Calculated properties

| Compound | Space group | Case | Method | CBM depth below vacuum [eV] |
|---|---|---|---|---|
| scandium molybdenum oxide (Sc₂MoO₆) | P4₂/mnm, tetragonal | (001) facet, 4.6 Å thick film | PBEsol | 2.59 |